Within r2SCAN+rVV10, the band of the Si-O stretch of O bonded to Hf and Si (mixed with the bend of OH bonded to Hf and Si; the higher in wavenumber of 2 such; one mode per cell) at the reacting site after the step O-H* + O-Hf(OH)3* → (O)2Hf(OH)2* + H2O (earlier: HfCl4 binds at O-H and loses Cl as HCl, then H2O replaces the grafted group's Cl with OH, releasing HCl (three times)) on amorphous SiO₂ with a surface OH density of 4.1 nm⁻² (1.5 nm² per periodic cell) (remark: not checked against measurements; one small patch, and a learned potential made the glass; the product may have lower forms) is found to have an IR intensity per cell with the field normal to the surface of 280 km/mol.
Within rev-vdW-DF2, the band of the bend of NH bonded to two Si (the lower in wavenumber of 2 such; one mode per cell) at the reacting site after the step N-H* + N-Hf(NH2)3* → (N)2Hf(NH2)2* + NH3 (earlier: HfCl4 binds at N-H and loses Cl as HCl, then NH3 replaces the grafted group's Cl with NH2, releasing HCl (three times)) on (0001) surface of β-Si₃N₄ bearing 6.0 NH₂ and 6.0 NH per square nanometer (1.5 nm² per periodic cell) (remark: not checked against measurements; the product may have lower forms; less sure, as it couples to atoms that were held) is found to have an IR intensity per cell with the field normal to the surface of 3.8 km/mol.
The band of the bend of SiH bonded to three Si (8 modes per cell) beside the reacting site before the step SiCl4(g) → SiCl3* + Cl* (at two bonded surface atoms (bare Si and bare Si)) on Si(110) slab with H atoms on the remaining surface sites (1.3 nm² per periodic cell) was studied in DFT (PBEsol) (remark: not checked against measurements; rough, from few k-points), where its infrared band strength per cell, summed over the two in-plane axes equals 2200 km/mol.
Within DFT (PBEsol), the band of the rock of CH3 bonded to Al (2 modes per cell) at the reacting site after the step O-H* + O-AlMe2* → (O)2AlMe* + CH4 (earlier: AlMe3 monomer binds at O-H and loses Me as CH4) on amorphous InGaZnO₄ with a surface OH density of 6.9 nm⁻² (1.2 nm² per periodic cell) (remark: not checked against measurements; one small patch, and a learned potential made the glass; another conformer than in r2SCAN+rVV10; the product may have lower forms; rough, from few k-points) is found to have an infrared band strength per cell, summed over the two in-plane axes of 250 km/mol.